Calculated properties

formula & symmetry & system & method & a [angstrom] & unit cell dimension b [angstrom] & unit-cell parameter c [angstrom] & mean dopant–neighbour distance over the 10 closest atoms [angstrom] & change in average atomic volume [%] \\
\hline
monoclinic Nb$_5$GaSb$_2$ & C2/c & Zn-on-Ga substitution, 1/4 substitution & DFT (PBEsol) & 11.71 & 10.50 & 5.171 & 2.721 & -0.123 \\